Compound; Symmetry; Method; Computed band gap [eV]
intermetallic LiScZrRu; F-43m, no. 216; PBE; 0.00
lithium beryllium aluminum sulfide LiBe3AlS5; C222_1, no. 20; r2SCAN; 3.63
Mg3Ga5; P4/mmm; r2SCAN; 0.00
LiB5C; P2_12_12_1, no. 19; HSE06; 2.24